Simulation summary

rSCAN predicts that Ga4PAsSb2 (space group Cm, #8) (remark: doubtful: it includes the strain energy of another functional's geometry) has a formation energy per atom of -0.31 eV per atom.

DFT (r2SCAN) predicts that ordered WS1.5Te0.5 (space group P3m1, #156) has a calculated bandgap energy of 0.56 eV.

rSCAN predicts that Cu2MnSnSe2S2 (space group Fmm2) (1 + 1 superlattice) has an electronic density of states near the Fermi level (within about 0.4 eV) of 0.113 states/eV per atom, a spin polarization P close to the Fermi level of 9.53 % and a maximum local spin moment of 4.301 μB.

DFT (PBEsol) gives BAlSb2 (space group P3m1, #156) a formation energy per atom of 0.33 eV per atom.

PBE+D3(BJ) gives an atomically thin sheet of tin disulfide (SnS2) an a of 3.658 Å, a mean NN distance of 2.581 Å and a geometric thickness (center to center of the outermost atoms) of 2.967 Å.

rev-vdW-DF2 predicts that an atomically thin sheet of tungsten disulfide (WS2) (two layers, parallel, S over S) has a calculated bandgap energy of 1.66 eV.

DFT (PBE) gives ZrTiCr2N4 (space group P4/mmm, #123) (1 + 1 superlattice) a formation energy per atom of -1.04 eV per atom.

DFT (r2SCAN) predicts that ZrWN2 (space group P-3m1, #164) (1 + 1 superlattice) has a calculated bandgap energy of 0.00 eV.

LAK gives an atomically thin sheet of gallium selenide (GaSe) (two layers, turned 180°, Se over Se) a calculated bandgap energy of 2.47 eV.

DFT (r2SCAN) gives Cu6GaSn (space group P-6m2, #187) (1 + 1 superlattice) an electronic density of states near the Fermi level (within about 0.4 eV) of 0.297 states/eV per atom.

PBE+D3(BJ) predicts that an atomically thin sheet of indium monotelluride (InTe) (two layers, parallel, Te over a hollow) has a calculated minimum direct band gap of 1.051 eV.

DFT (LDA) predicts that an atomically thin sheet of niobium disulfide (NbS2) (two layers, turned 180°, S over Nb) has an E_vac − EF of 5.62 eV.